| crystal | symmetry | theory | smallest separation between any vanadium atom and another atom [Å] |
|---|---|---|---|
| LiV₂O₄ | P2₁/m | DFT-PBE | 1.941 |